{"compound": "monoclinic ZnCd3S3Se", "space_group": "Pm", "method": "Stillinger-Weber (force field)", "volume [Å³/atom]": 24.2}